Simulation summary

Compound, Symmetry, Case, Functional, Remark, Result
reaction iPr-dad* → CH3CH(CH3)NCHCH* + CH3CH(CH3)N* on Ni/Si-terminated NiSi(010) (axes b < a < c), -, "iPr-dad: 1,4-diisopropyl-1,4-diazabutadiene", optB88-vdW//rev-vdW-DF2, the same calculation in rev-vdW-DF2 missed its lab check, activation barrier from the adsorbed reactant 0.59 eV; energy of the transition state relative to the gas-phase reactant -2.74 eV
RhSi, Pnma, "interstitial Cl, most stable site, Cl taken from Cl2 gas", r2SCAN+rVV10 on rescaled r2SCAN geometries, not checked against measurements, solution energy (without zero-point energy) 4.88 eV; solution energy (with zero-point energy from r2SCAN) 4.91 eV
rutile GeO2, P42/mnm, "Vac_Ge defect, total magnetization (μB): 2 for q = 0, 1 for q = -1", DD-r2SCAN + one-dimensional multiphonon theory with HSE06 coupling, "the same atoms are lower as another defect; other routes probably dominate; such values missed their lab check badly, and real capture can be far faster", direct multiphonon capture cross-section at 300 K (hole capture at charge -1) 3.3e-22 cm²
4H-SiC, P63mc, "F on C's site next to vanadium (V, which isn't a vacancy) on Si's site, 4H polytype, charge +1, spin 3/2, on the hexagonal site of C and the quasi-cubic site of Si, about C1 symmetry, nucleus: Si with 3 C at 1.85 to 1.87 Å, 3.16 Å from the atom with the most spin", DD-PBE0 on HSE06 geometries, this charge is never the stable one; a state with opposed spins is lower; the ground state is unsure, net spin on the atom (in its Voronoi cell) 0.410 electrons
a-InZnO (In:Zn = 1:2), -, "Zn atom (bonded to 4 O; 2.63 Å from the defect) at an O vacancy holding two H (charge +2; as one H on metal and a hydroxyl; the missing O was bonded to 1 In and 3 Zn; nearest metals Zn at 1.9 Å, Zn at 2.0 Å, In at 2.2 Å, Zn at 2.2 Å and Zn at 2.8 Å)", LAK on r2SCAN geometries, "such values missed their lab check; a learned potential made the glass; the sign means little, as η is near 1", quadrupole coupling C_Q of ⁶⁷Zn -15.9 MHz
fluorinated monoclinic HfO2(001) with a bridging-F coverage of 7.6 nm⁻², -, "recoil ejection of HfF2 from the surface, kick along the outward normal to the entire HfF2 group with the ligands it shares with neighbours, 4 Hf–O and 2 F–Hf surface bonds, Hf 1.13 Å beneath the top atom, cell area 1.06 nm², 0 K", PBEsol on r2SCAN geometries, not checked against measurements, frozen-atom removal energy (to take neutral HfF2 far away with every atom frozen) 17.31 eV
AlH(CH3) adsorbed on the Al-terminated RuAl(100) surface precovered with 14.9 Al atoms/nm², -, cell cross-section 1.07 nm^2, rev-vdW-DF2, the layer is metastable, work function change on adsorption -0.20 eV; highest harmonic wavenumber of the adsorbate 3017 cm-1
"AlH(CH3)2* → Al(CH3)2* + H* on I-precovered, Al-terminated Al3Ta(110) (5.7 I/nm²)", -, cell cross-section 1.4 nm^2, optB88-vdW//rev-vdW-DF2, the same calculation in rev-vdW-DF2 missed its lab check on clean surfaces' barriers; it binds differently on the clean surface, "energy of the transition state less that on the clean surface, both relative to the gas 0.09 eV"
fcc Cu Σ5(310)[001] symmetric tilt grain boundary with substitutional Ag, -, "coverage of 1 Ag per 0.20 nm² of grain boundary, strained in tension perpendicular to the boundary at 0 K without Poisson contraction, 40-site bicrystal supercell with a smallest lateral dimension of 3.6 Å and boundaries separated by 12 Å", RPBE, not checked against measurements; usually a few % past an instability, ideal tensile strength (the highest normal stress) 12.6 GPa
F-doped Al Σ5 (310)[001] symmetric tilt grain boundary (fcc), -, "most stable solute configuration, Γ = 1/1.01 atoms/nm²", DFT-r2SCAN, -, shortest F-Al distance from the solute 1.82 Å; Voronoi volume of the F solute 17.0 Å³
cubic Y2O3, -, "Ca_Y-Ge_Y pair, lowest formation energy configuration for each q", DFT-HSE06, the supercell may bias an open shell's anisotropy; its two charges lie on unlike sites or axes; not checked against measurements, transition level above the valence band top at a hydrostatic volume change of -1.5% (+1/0) 0.936 eV; transition level above the valence band top at a hydrostatic volume change of +1.5% (+1/0) 0.982 eV; transition level above the valence band top at -2% biaxial strain in the (001) plane in the most favourable orientation (+1/0) 0.913 eV; transition level above the valence band top at +2% biaxial strain in the (001) plane in the most favourable orientation (+1/0) 0.909 eV; transition level above the valence band top at -1% strain under uniaxial stress along [110] in the most favourable orientation (+1/0) 0.957 eV; transition level above the valence band top at +1% strain under uniaxial stress along [110] in the most favourable orientation (+1/0) 0.946 eV
reaction Rh(cyclo[CH2CHCHCHCHCH])(MeCp)* → Rh(MeCp)* + cyclo[CH2CHCHCHCHCH]* on Rh(100), -, -, optB88-vdW//rev-vdW-DF2, "this method puts whole depositions too far uphill; a bond is so stretched that an adsorbate may be little more than its pieces; a ligand is bound by another atom than usual; an adsorbate's ring lies on the surface, and has nearly left its metal", reaction energy (each species adsorbed separately) -0.45 eV
bare ruthenium (0001) substrate, -, "band of the Mo-F stretch of F bonded to Mo and Ru (mixed with the skeletal bend at Mo bonded to five F and three Ru; skeletal bend at Ru bonded to F and 9 Ru; the lower in wavenumber of 2 such; one mode per cell) at the reacting site after the step MoF6 → MoF5* + F*, supercell cross-section 1.0 nm²", rev-vdW-DF2, the product may have lower forms, mean length of the stretching bonds 2.122 Å
a-GaZnO (Ga:Zn = 2:1), -, "O atom (bonded to 2 Ga and 1 Zn; 3.97 Å from the defect) at an O vacancy (charge +2; the missing O was bonded to 2 Ga and 2 Zn; nearest metals Ga at 2.1 Å, Ga at 2.3 Å, Zn at 2.4 Å, Zn at 2.7 Å and Ga at 3.6 Å)", LAK on r2SCAN geometries, such values missed their lab check; a learned potential made the glass, quadrupole coupling C_Q of ¹⁷O 4.27 MHz
Pd_Ni defect at a site 3.4 Å under the (100) surface of ferromagnetically ordered Ni, -, -, rev-vdW-DF2, -, height of Pd above the clean surface's top atoms -3.42 Å; displacement of Pd from the lattice site 0.03 Å; distance from Pd to the nearest Ni 2.51 Å; Bader charge of Pd -0.31 e; change in the slab's magnetic moment -0.2 μB; largest displacement of a host atom 0.09 Å
Al2O3 bulk, R-3c, etch reaction 1/2 Al2O3(s) + 3 HCl(g) + N2H4(g) → AlCl3(N2H4)(g) + 1.5 H2O(g), r2SCAN+rVV10, -, overall reaction energy per atom removed -0.27 eV
Al substituting for W at the (103)[010] symmetric tilt grain boundary in C11b WSi2, -, one solute atom per 1.00 nm², DFT-r2SCAN, not checked against measurements, segregation energy from a substitutional site in bulk WSi2 (negative if bound) (most stable site) -0.84 eV
a-InGaO (In:Ga = 1:2), -, "Ga atom (bonded to 4 O; 2.23 Å from the defect) at an O vacancy (charge +2; the missing O was bonded to 1 In and 2 Ga; nearest metals Ga at 2.1 Å, In at 2.1 Å, Ga at 2.2 Å, Ga at 2.6 Å and Ga at 3.4 Å)", DFT-r2SCAN, "not checked against measurements; a learned potential made the glass; without the cell's charged background, about 0.2 eV higher per unit of positive charge; with the core hole its sign may differ", initial-state Ga 1s binding-energy shift (relative to its element's mean in the defect-free film) 0.29 eV
wurtzite GaN with Ca on 12.5% of the cation sites and Ge on 12.5% of the cation sites, -, "stress-free, one quasi-random Ga36Ca6Ge6N48 cell, single domain", DFT-r2SCAN, the same calculation in r2SCAN+rVV10 missed its lab check, "piezoelectric constant d33 3.8 pm/V; piezoelectric constant d31 -1.8 pm/V; piezoelectric constant d15 -3.8 pm/V; piezoelectric constant d33,f of a clamped film (along c) 2.63 pm/V"
the aqueous cleavage of the B-O bond of B(OH)F-OSi(OH)3 (a cluster model of borosilicate glass) by water (helped by H3PO4), -, "3 further explicit waters, etchant at 1 mol/L, associative path", LC-ωPBE-D3(BJ)/SMD//B3LYP-D4, this method missed its lab check, "Gibbs energy of the third transition state relative to the separated reactants (H transfer, 25 °C) 27.3 kJ/mol; Gibbs energy of the third intermediate relative to the separated reactants (adduct, 25 °C) 21.2 kJ/mol"
Mn substituting for Al at the Σ3 (112)[1-10] symmetric tilt grain boundary of L1₂ Al3Sc, -, 1.22 solute atoms/nm², DFT-PBEsol, -, magnetic moment of the Mn solute 3.27 μB
amorphous SiO2 with 4.1 OH per nm², -, "etch step (*O)3SiF + SF4(g) → (*O)2SiF2 + *OSF3 (SF4 breaking the Si-O back bond), at the Si that starts bonded to F at 1.58, O at 1.60, O at 1.61 and O at 1.63 Å, whose 1.60 Å bond breaks, 1.45 nm² cell", RPBE//r2SCAN+rVV10, "r2SCAN+rVV10 missed its lab check on barriers; one patch of a glass that a learned potential made; one site of one small amorphous model; the reference surface relaxed to a lower form; the surface is metastable, as it has a lower form", activation barrier (from the adsorbed state) 1.38 eV; transition-state energy (relative to the separated reactants) 1.45 eV; reverse barrier 0.26 eV
"fluorinated monoclinic HfO2(-111), with 18.3 F per nm²", -, "reaction Hf(N2H4)2* + 4 F* → Hf vacancy + HfF4(N2H4)2(g) at a top Hf atom (originally bonded to 6 F; already out on the surface, 6.3 Å from its lattice site), in a rebuilt form of the surface, 1.31 nm² cell", HSE06-D3(BJ)//r2SCAN+rVV10, "not checked against measurements; the surface has many rebuilt forms, and lower ones may exist; the surface is metastable, as it has a lower form", desorption energy of the etch product 3.50 eV
"transition state 2 along the aqueous H3PO4 pathway cleaving Ti-O in Ti(OSiH3)2(OH)-OSiH3, a cluster representing a silicate of Ti", -, "3 further explicit waters, etchant at 1 mol/L, a path on which the metal first binds the new group; at this point: H transfer", B3LYP-D4/C-PCM, -, Ti-O distance (bond to the leaving group) 2.049 Å; magnitude of the imaginary frequency 518 cm-1